Simulation summary

When NaCaLaBr6 [P3] (-0.75% biaxial strain in the (11-20) plane) is calculated with r2SCAN+SOC, the energy relative to the unstrained cell is 0.506 meV/atom and the mean in-plane stress, positive in tension is -0.383 GPa. We ran MACE-MPA-0 (machine-learned potential) on Cl2 I1 Na1 [C2/c, No. 15] (+2% biaxial strain in the (001) plane, other dimensions held) and found that its energy relative to the unstrained cell is 2.543 meV/atom and its mean in-plane stress, positive in tension is 0.549 GPa. We ran PET-MAD-S 1.6 (machine-learned potential) on chalcopyrite CuBSe$_2$ (-1.5% uniaxial strain along [110]) and found that its energy relative to the unstrained cell is 1.714 meV/atom and its uniaxial stress, positive in tension is -2.148 GPa. When γ-CuTi-type TiAg (+1.2% shear strain between [100] and [001]) is calculated with EAM (force field), the energy relative to the unstrained cell is 0.394 meV/atom and the shear stress is 0.569 GPa. We ran GGA-PBEsol on SnSiO4 [Cmmm] (+4.5% shear strain between [001] and [010]) and found that its energy relative to the unstrained cell is 5.068 meV/atom and its shear stress is 3.624 GPa. We ran r²SCAN on Ba2 F1 O3 Sc1 [P4/nmm, No. 129] (-2.4% uniaxial strain along [001], other dimensions held) and found that its energy relative to the unstrained cell is 4.406 meV/atom and its uniaxial stress, positive in tension is -3.677 GPa. When Ge1 Si1 [P2$_1$, No. 4] (-2% uniaxial strain along [100]) is calculated with Tersoff (force field), the energy relative to the unstrained cell is 2.098 meV/atom and the uniaxial stress, positive in tension is -1.663 GPa. We ran PBEsol+D3(BJ) on Ga3P2As [P3m1] (+3% biaxial strain in the (0001) plane, other dimensions held) and found that its energy relative to the unstrained cell is 23.24 meV/atom and its mean in-plane stress, positive in tension is 5.574 GPa. We ran r2SCAN+rVV10 on paratellurite (TeO$_2$) (+1.2% uniaxial strain along [100]) and found that its energy relative to the unstrained cell is -0.052 meV/atom and its uniaxial stress, positive in tension is -0.090 GPa. When S1 Sn1 Te1 [I2$_1$2$_1$2$_1$, No. 24] (-3% uniaxial strain along [100], other dimensions held) is calculated with r²SCAN, the energy relative to the unstrained cell is 3.241 meV/atom and the uniaxial stress, positive in tension is -1.024 GPa. When Al1 In1 S1 Te1 [Pm, No. 6] (+1% biaxial strain in the (001) plane, other dimensions held) is calculated with PET-OMAD-S+D3(BJ) (machine-learned potential), the energy relative to the unstrained cell is 1.214 meV/atom and the mean in-plane stress, positive in tension is 0.794 GPa. We ran GGA-PBEsol on Au1 Cu1 Rb2 Se2 [C2/m, No. 12] (+1% uniaxial strain along [100]) and found that its energy relative to the unstrained cell is 0.280 meV/atom and its uniaxial stress, positive in tension is 0.266 GPa.